Computed values

Formula & Symmetry & System & Functional & Result \\
\hline
K2MoO4 & C2/m & (001) surface & DFT (r2SCAN) & surface energy 0.25 J/m² \\
Ba2BiH & P4/nmm & - & DFT (r2SCAN) & bulk elastic modulus 30 GPa \\